DFT results

Formula; System; Theory; Remark; Point-defect segregation energy from bulk NiSi2 (negative if exothermic) [eV]
diffusion of the pair of substitutional Cl and a vacancy on Si sites along the coincidence interface of Si-terminated NiSi2(111) with Ti-terminated TiN(111); lattices matched 7:12 by surface cells, in-plane rotation 10.9°, TiN lattice strained to fit by -2.8% and -2.8%; RPBE; "the same calculation in r2SCAN missed its lab check; an idealized interface"; -1.03